[RPBE//r2SCAN+rVV10] ruthenium (0001) surface, bare before adsorption, with 1.3 × 10¹⁴ F atoms/cm² adsorbed, 0.76 nm² cell (remark: r2SCAN+rVV10 missed its lab check on level shifts): work function (WF) = 4.97 eV, ΔΦ relative to the unmodified surface = 0.17 eV
[ωB97M-V//ωB97X-D3(BJ)] gaseous WSCl3, name: trichlorosulfidotungsten: energy of the relaxed cation relative to the cation at the neutral geometry = -0.33 eV, E(anion, optimized) − E(anion, neutral geometry) = -0.30 eV
[PBEsol ΔSCF on r2SCAN+rVV10 geometries] gaseous tris(acetylacetonato)indium (In(acac)3), C atom (bonded to 3 H and C; one of 6 alike), isolated molecule (remark: its lab check passed, but lacked some of these elements): C 1s ionization potential (IP, relative to vacuum, aligned to one experimental line) = 290.45 eV, ΔEB(C 1s) relative to C bound to 4 H in CH4(g) = -0.39 eV
[HSE06 on r2SCAN geometries] amorphous InGaZnO4 of low density (4.75 g/cm³), In atom (bonded to 4 O; 3.67 Å from the defect) at an O vacancy (charge +2; the missing O was bonded to 1 In and 2 Ga; nearest metals Ga at 1.9 Å, Ga at 2.0 Å, In at 2.4 Å, Ga at 3.3 Å and Ga at 3.5 Å) (remark: such values missed their lab check, which had only other elements; a learned potential made the glass; the sign means little, as η is near 1): quadrupole coupling constant C_Q of ¹¹⁵In = 377 MHz
[transition-state theory on r2SCAN+rVV10] pristine Cu(111), tetrakis(tert-butoxo)hafnium adsorbed on a full inhibitor layer of acetic acid (bound by AcOH → C2H3O2* + ½ H2; 6.7 per nm²), less one molecule per cell,, 1.48 nm² cell, gas at 10 Pa (remark: not checked against measurements; with estimated vibrations): log10 of the equilibrium site occupancy (fraction of sites) by the intact molecule at 250 °C, neglecting reactions = -9.9
[ωB97M-V/SMD//B3LYP-D4 with no outer waters] [AsO4]3− in water, tetrahedral, singlet: As–O(oxo) WBI = 0.92
[HSE] wurtzite GaN (#186), N-site As, charge +1, spin 1/2, about C1 symmetry, nucleus: Ga with 3 N at 1.92 to 1.93 Å and 1 As at 2.29 Å, 2.29 Å from the atom with the most spin (remark: the isotropic part lacks core polarization): Fermi contact term for ⁶⁹Ga = -48.3 MHz, axial hyperfine coupling constant b of ⁶⁹Ga (with A∥ = a + 2b) = -1.74 MHz
[GGA-PBEsol] Mg-doped orthorhombic Pbcn HfO2 with 6.25% of cation sites doped and charge-compensating O vacancies on 3.12% of O sites, stress-free, one quasi-random Hf30Mg2O62 cell (remark: not checked against measurements): smallest pseudocubic lattice constant = 4.948 Å, intermediate pseudocubic lattice constant = 5.174 Å, largest pseudocubic lattice parameter = 5.614 Å
[BEEF-vdW on rescaled rev-vdW-DF2 geometries] Mg in place of one Si atom 0.6 Å below the Si-terminated C54-TiSi2(111) surface, axes a < b < c, Mg relaxes off the site (remark: the same calculation in rev-vdW-DF2 missed its lab check on pure metals; the clean surface is partly reconstructed): reaction energy ΔE for host + Mg(s) → Mg-substituted host + Si(s) = 0.73 eV, energy of segregation from the corresponding site 4.4 Å deep to this site (negative if favorable) = -0.69 eV
[ωB97M-V/SMD//B3LYP-D4] first transition state in the aqueous cleavage of the Si-C bond of Si(OH)F2-CH2SiH3 (a cluster model of SiC or SiCO) by HF2⁻, 3 further explicit waters, etchant at 1 mol/L, associative path; at this point: Si-F forms and Si-O forms: WBI of the Si–C bond to the leaving group = 0.73, IAO partial charge of the central Si = 1.85 e, IAO atomic charge on the departing C atom = -1.12 e
[r2SCAN+rVV10] isolated slab with 2 metal-atom layers built from bulk ferroelectric Pca21 Hf0.5Zr0.5O2 in the (010) orientation, polar axis c, Hf and Zr in alternate planes, in-plane lattice relaxed, with areas as cut, bare (remark: not checked against measurements; the film left that phase as it relaxed, and what it became depends on the search): effective coordination number in cation layer 1 from the surface, averaged over both faces = 5.1
[B2GP-PLYP-D3(BJ)//ωB97X-D3(BJ)] the gas-phase dissociation WO2(OH)(OtBu) → WO(OH)(OtBu) + O (remark: not checked against measurements): bond dissociation energy at 0 K = 7.12 eV
[r2SCAN-D4//ωB97X-D3(BJ)] F⁻ + SnF(OH)⁺ ion-pair channel of gas-phase SnF2(OH) under electron impact (remark: not checked against measurements): 0 K thermochemical limit for the reaction = 9.64 eV
[RPBE//rev-vdW-DF2] Al(N(CH3)2)I on the Al-terminated Al3Ta(110) surface (remark: the same calculation in rev-vdW-DF2 missed its lab check): formation energy w.r.t. Al(s) + CH4(g) + NH3(g) + HI(g) + H2(g) = 0.20 eV
[HSE06 on r2SCAN geometries] amorphous ternary oxide containing indium and gallium in a mole ratio of 3 to 1, In atom (with a share of the trapped electrons; neighbours O at 2.11, 2.12 and 2.13 Å; nearest metal Ga at 2.59 Å; 3.33 Å from the defect) at interstitial H (charge -1; as a hydroxyl; nearest metals Ga at 2.5 Å, In at 2.6 Å, In at 2.9 Å, Ga at 3.0 Å and In at 3.1 Å) (remark: such values missed their lab check, which had only other elements; a learned potential made the glass; metals trap two of the electrons, and in HSE06 such forms are almost never as stable as charge +1): quadrupole coupling constant C_Q of ¹¹⁵In = -427 MHz, electric field gradient asymmetry parameter = 0.15
[harmonic transition-state theory on optB88-vdW//rev-vdW-DF2] reaction Al(iPr-amd)(C2H5)2* → Al(iPr-amd)(C2H5)* + C2H5* on Al/Ni-terminated NiAl(110), iPr-amd: N,N'-diisopropylacetamidinate (remark: the same calculation in rev-vdW-DF2 missed its lab check on barriers): log10(kf/s⁻¹) at 200 °C = 2.0, log10(kf/s⁻¹) at 300 °C = 3.6, log10(kf/s⁻¹) at 400 °C = 4.7, common logarithm of the rate constant of the back reaction in s⁻¹ per site, at 300 °C and unit coverages = 2.4, reactive sticking coefficient at 300 °C (log10) = -5.5
[HSE06 on r2SCAN geometries] amorphous In-Ga-Zn oxide (In:Ga:Zn = 1:1:4), O atom (bonded to 1 In, 1 Ga and 1 Zn; 2.79 Å from the defect) at an O vacancy holding one H (charge +1; as H on metal; the missing O was bonded to 1 Ga and 2 Zn; nearest metals Zn at 1.9 Å, Ga at 1.9 Å, Zn at 2.3 Å, Zn at 3.5 Å and In at 3.6 Å) (remark: such values missed their lab check; a learned potential made the glass): ¹⁷O QCC (C_Q) = 5.38 MHz
[binary-encounter-Bethe (BEB) theory on Hartree-Fock orbitals with an ωB97M-V threshold] gaseous nPrSH, name: 1-propanethiol: peak value of the total electron ionisation cross-section Q_ion = 12.0 Å²
[r2SCAN-D4//ωB97X-D3(BJ)] the gas-phase dissociative electron attachment e⁻ + IrCl2Br → IrClBr⁻ + Cl (remark: not checked against measurements): 0 K thermochemical limit for the reaction = -0.14 eV
[r2SCAN+rVV10] bare bixbyite In2O3(111), surface O atom (bonded to 3 In, and to Si of the adsorbate; 0.1 Å above the adsorbate-free surface's top heavy atom) beside the adsorbed product of the step SiMe3(NMe2) → SiMe3* + NMe2*, coverage 0.56 per nm² (remark: the product may have lower forms): smallest bond length d(O–In) = 2.25 Å, maximum bond distance r_max(O–In) = 2.43 Å, distance from surface O to the bonded Si atom of the adsorbate = 1.68 Å
[r2SCAN-D4/SMD//B3LYP-D4] the aqueous cleavage of the Si-C bond of Si(CH2SiH3)2(OH)-CH2SiH3 (a cluster model of SiC or SiCO) by HF, 3 further explicit waters, etchant at 1 mol/L, dissociative path (remark: this method missed its lab check; no saddle was found, so a constrained structure stands in for it; in ωB97M-V/SMD it lies below a neighboring minimum, so is no barrier from that side): free energy of the second transition state (Si–C bond breaking and hydrogen transfer) relative to the isolated reactants at 25 °C = 124.8 kJ mol⁻¹
[r2SCAN+rVV10 on r2SCAN geometries] interstitial Ca atom in organosilicate glass (SiCOH) with CH3:Si = 1:1, charge +2, Fermi level at mid-gap, mean over cells' lowest sites (remark: not checked against measurements; the glass is a bond-switching model): insertion energy relative to bulk Ca = -0.97 eV, E_sol (ref. free Ca atom) = -3.21 eV
[CCSD(T)//ωB97X-D3(BJ)] gas-phase dissociative electron attachment e⁻ + nPrCHO → CH3CH2CH2CO + H⁻, parent molecule: butanal (remark: not checked against measurements): 0 K thermochemical limit for the reaction = 3.04 eV
[ωB97M-V/SMD//B3LYP-D4] acid hydrolysis of the Si–N bond in the silicon nitride cluster model Si(OH)3-N(SiH3)2 by H3O⁺ in aqueous solution, 3 further explicit waters, etchant at 1 mol/L, associative path (remark: this method missed its lab check): electronic energy ΔE of the prereaction complex referenced to the free reactants = -40.3 kJ mol⁻¹, ΔE_elec of TS1 (Si-O formation) vs. separated reactants = -10.2 kJ mol⁻¹, electronic energy of the intermediate (IM, adduct) relative to the separated-reactant asymptote = -31.8 kJ mol⁻¹, relative electronic energy of transition state 2 (Si-N scission and H transfer, separated reactants as zero) = -8.8 kJ mol⁻¹, ΔEel(separated reactants → product complex) = -67.3 kJ mol⁻¹
[r2SCAN+rVV10] an adatom of Ti on free-standing monolayer 2H-MoSe2 (remark: such values missed their lab check): (2+/+) charge transition level above the VBM = -0.02 eV, (2+/+) charge transition level below the CBM = 1.59 eV, vacuum-aligned ε(+2/+1) = -5.60 eV, (+/0) charge transition level above the VBM = 0.02 eV, donor ionization energy (+/0) = 1.55 eV, vacuum-aligned ε(+1/0) = -5.56 eV
[ωB97M-V without VV10//ωB97X-D3(BJ)] gaseous AuI, name: gold monoiodide (remark: not checked against measurements): isotropic static electronic polarizability = 10.1 Å3
[optB88-vdW//rev-vdW-DF2] cyclo[C(CHCH2)CHCHCHCH]_ad + O_ad → cyclo[C(CHCH)CHCHCHCH]_ad + OH_ad on the (111) surface of Ni (remark: the same calculation in rev-vdW-DF2 missed its lab check): ETS − EIS, with the reactants adsorbed separately as the initial state = 1.27 eV
[PBE0-D3(BJ)] gas-phase reaction Mo(OEt)5 → Mo(OH)(OEt)4 + C2H4: modulus of the imaginary harmonic frequency of the transition structure = 1192 1/cm, breaking C-H bond length in the transition state = 1.247 Å, breaking O-C bond length in the transition state = 2.183 Å, forming O-H bond length in the transition state = 1.525 Å
[PBEsol on HSE06 geometries] 4H-SiC (P63mc), interstitial C, 4H polytype, charge -1, spin 1/2, about Cs symmetry, nucleus: Si with 4 C at 1.78 to 1.90 Å, 1.78 Å from the atom with the most spin, the higher in isotropic coupling's size of 2 such: Voronoi spin population of the atom = 0.020 electrons
[HSE06 ΔSCF on r2SCAN+rVV10 geometries] (101) surface of α-cristobalite SiO2 with a single-silanol density of 4.9 nm⁻², N atom (in C12H34HfN4; bonded to 2 C and Hf; one of 2 alike) of reacted Hf(NEtMe)4 (turned into C12H34HfN4 (with H2 from the slab, on O)), coverage 0.61 per nm² (remark: its lab check passed, but had no case like this; other products may be lower): N 1s core-level binding energy (CLBE, from the surface's pre-adsorption vacuum level, aligned to one measured peak) = 403.86 eV
[r2SCAN+rVV10] antipolar orthorhombic (Pbca) HfO2 with Ti on 6.25% of the cation sites, clamped to the polar phase's (001) plane at -2% biaxial strain, in its own lowest orientation, one quasi-random Hf30Ti2O64 cell: effective coordination number of Ti = 6.3, average bond length of Ti = 2.042 Å, effective coordination number of Hf = 6.8, average bond length of Hf = 2.132 Å, effective coordination number of O = 3.4, average bond length of O = 2.123 Å
[r2SCAN+rVV10] a-HfO2 slab with 6.7 surface OH per nm², reaction [C4H9S]* + HfCp2Cl2 → Cl* + [C4H9S]Hf(C5H5)2Cl (HfCp2Cl2 = dichlorobis(cyclopentadienyl)hafnium) at a full inhibitor layer of butanethiol (bound by BuSH + OH* → C4H9S* + H2O; 3.3 per nm²), 1.19 nm² cell (remark: not checked against measurements; one patch of a glass that a learned potential made; the separated products may be too high): reaction energy from the separated reactants to the separated products = 0.58 eV